Computed values

crystal; case; functional; remark; d_min(Ta–N) [angstrom]; max. Ta-N bond distance [angstrom]; Ta–Cl bond length to the adsorbate [angstrom]
clean, distorted cubic TaN(100) surface; "surface Ta atom (bonded to 5 N, and to Cl of the adsorbate; 0.5 Å below the adsorbate-free surface's top heavy atom; one of 3 alike) beside reacted PCl3 (split into P (on N and Ta) and 3 × Cl (on Ta)), coverage 0.65 × 10¹⁴ cm⁻²"; r2SCAN+rVV10; "the thin slab distorts; the surface is metastable, as it has a lower form; other products may be lower"; 2.17; 2.31; 2.35